Calculated properties

Crystal	Case	Functional	Remark	Result
adsorbate-free GaN(10-10)	neutral Sn atom on Ga's site, 1.32 nm² cell	r²SCAN+rVV10	the reference has a trapped carrier, so it depends on that one's depth	average Sn–host bond length in the topmost atomic layer 2.10 Å; mean Sn–host bond distance with Sn in the 2nd atomic layer 2.04 Å; bond length averaged over all bonds from a third-atomic-layer Sn atom to the host lattice 2.06 Å; mean length of the Sn atom's bonds to the host (in the fourth atomic layer) 2.04 Å; average bond length between a Sn atom in the sixth atomic layer and its host neighbors 2.04 Å
clean Si(001)-2×1, with its top layer of Sb	reaction Sn (adatom) + Sb (top layer) → Sn (top layer) + Sb (adatom) (incorporation of an adatom), 2.36 nm² cell	r²SCAN+rVV10	includes a rearrangement of the surface	mean length of the Sn atom's bonds to the host (in the top layer) 2.80 Å